Simulation summary

Formula	Symmetry	Theory	Direction-averaged plasma frequency [eV]
Ti3C2N	Immm	r²SCAN, from the Fermi surface	5.35